crystal & space group & system & method & remark & result & expt. \\
\hline
CuZn (11-20) & R-3m & 7.8 Å slab & PBEsol & - & surface energy 1.9 J/m2 & - \\
L10 MnGa (110) & - & 15.1 Å slab & PBE & doubtful: it includes the strain energy of another functional's geometry & surface energy 1.4 J/m2 & - \\
B3 ZnO (110) & - & 8.1 Å slab & HSE06@PBE & - & E$_{vac}$ − E$_{VBM}$ 7.4 eV & ZnO (P63mc): ionisation energy 7.92 eV \\
AlIn$_{3}$Sb$_{3}$N & R3m & - & PBEsol & - & formation energy referenced to the P-43m phases of In$_{4}$Sb$_{3}$N and Al$_{4}$Sb$_{3}$N -20.90 meV/atom & - \\
GeAsSe & Pnna & isolated sheet, 1-layer slab & HSE06@PBE & - & EA 3.4 eV & - \\
SrHCl & P4/nmm & - & PBE & - & lattice constant a 4.128 Å; c 7.029 Å; crystal density 3.440 g cm⁻³; mean nearest-neighbour distance 2.701 Å; average distance from Cl to its 9 nearest neighbors 3.157 Å & a = 4.092, c = 6.947 Å (PbFCl type), density 3.52 g/cm³ (PbFCl type) \\
zinc-blende CdSe & F-43m & (110) surface, 10.8 Å film & HSE06@PBE & - & calculated VBM–CBM gap 2.0 eV & bulk CdSe (sphalerite, F-43m): band gap 1.7 eV (300 K, direct) \\
ScNbSi2 & Pmc21 & (010) surface, 5.2 Å film & PBE & - & mean nearest-neighbour distance 2.533 Å; vertical distance between the film's topmost and bottommost nuclei 4.296 Å; smallest interatomic separation 2.403 Å & - \\
B2 ScRh (110) & - & 9.0 Å slab & rVV10 & - & surface energy 1.8 J/m2 & - \\
ZnTlGaO4 & R3m & Fe substituting for Zn, 1 in 4 & PBEsol+U & doubtful: the moment doesn't fit the electron count, so bands are partly filled on this k-mesh & cell spin magnetic moment 4.875 μ_B; largest atomic spin magnetic moment 4.125 μ_B & - \\
In3GaTe4 & I-42m & Fe substituting for Ga, 1 in 4 & PBEsol & doubtful: the moment doesn't fit the electron count, so bands are partly filled on this k-mesh & cell spin magnetic moment 4.185 μ_B; largest atomic spin magnetic moment 3.148 μ_B & - \\
MgO (110) & Fm-3m & 19.3 Å slab & SevenNet-0 (machine-learned potential) & - & surface energy 2.1 J/m2 & MgO (Fm-3m): mean surface energy 1 J/m² (298 K, in vacuum) \\